Simulation summary

Zn on free-standing graphene with a 21.8° tilt GB (5-7 defects), where it lands | r2SCAN+rVV10 | Bader charge of Zn: 0.02 e | Hirshfeld moment of Zn: 0.00 μB | net spin moment: 0 μB | shortest Zn-C distance: 3.41 Å
NiAl (nickel monoaluminide) (space group Pm-3m, #221), zinc diffusion by exchange with a vacancy, on Al's site, paired with a vacancy of Al | DFT (r2SCAN) | Bader charge of Zn (at the transition state): 0.17 e | magnetic moment of Zn (at the transition state): 0.0 μB | relaxation volume (at the transition state): -0.4 Å³ | shortest Zn-Ni distance (at the transition state): 2.48 Å | shortest Zn-Al distance (at the transition state): 2.80 Å
CuAl2 (space group I4/mcm), Zn migration by the vacancy mechanism, on Al's site, paired with a vacancy of Al | DFT (r2SCAN) | Bader charge of Zn (in the lowest state): 0.13 e | magnetic moment of Zn (in the lowest state): 0.0 μB | relaxation volume (in the lowest state): -3.4 Å³ | shortest Zn-Cu distance (in the lowest state): 2.53 Å | shortest Zn-Al distance (in the lowest state): 2.81 Å
1H-WSe2 monolayer, free-standing, with one top-side Se point vacancy and one Zn atom, where it lands from above | r2SCAN+rVV10 | Bader charge of Zn: 0.02 e | Hirshfeld moment of Zn: 0.00 μB | net spin moment: 0 μB | shortest Zn-Se distance: 3.75 Å | shortest Zn-W distance: 4.12 Å